First-principles data

| Compound | Symmetry | Theory | Formation energy per atom [eV per atom] |
|---|---|---|---|
| AsSeCl | C2/m | r²SCAN+D3(BJ) | -0.4 |